crystal & space group & system & theory & remark & electron effective mass [electron masses] \\
\hline
monoclinic SnHfPb4Sb2O13 & Cm & - & DFT-LDA & - & 0.31 \\
monoclinic ZnPt3SO5 & Pm & - & DFT (r2SCAN) & - & 0.58 \\
tetragonal SrMgSe2 (strontium magnesium selenide) & P4/mmm & - & DFT (PBEsol) & - & 0.12 \\
monoclinic In5GaSe6 (indium gallium selenide) & Cm & - & PBE+D3(BJ) & - & 0.07 \\
trigonal HfSSe & P3m1 & 2D slab, 5L & PBE+D3(BJ) & - & 0.40 \\
trigonal Cs3Sn2PbI9 (cesium tin lead iodide) & P-3m1 & - & BLYP+D3 & - & 0.13 \\
triclinic SrCaMg2O8 (strontium calcium magnesium oxide) & P-1 & - & DFT (r2SCAN) & doubtful & 1.72 \\
beta-quartz germania & P6222 & - & DFT (PBEsol) & - & 0.38 \\
monoclinic Cd2MgSe2S & P21 & - & DFT (PBEsol) & - & 0.14 \\
TiGeAs2O & P21 & - & DFT (PBE) & - & 0.97 \\
triclinic RbKH2In2B2P4O18 & P1 & - & DFT (PBE) & - & 0.63 \\
CdZnCl4 & P2/m & - & DFT-LDA & - & 0.34 \\
LuYO3 & Cm & - & DFT (r2SCAN) & - & 1.12 \\
orthorhombic TiZrHfSiO8 & Imm2 & - & LAK & - & 1.46 \\
Al3PAs2 & P3m1 & - & DFT (PBE) & - & 0.33 \\
rhombohedral KLiBi2O6 (potassium lithium bismuth oxide) & R32 & - & DFT (PBEsol) & doubtful: the gap is so narrow that the bands may be inverted & 1.04 \\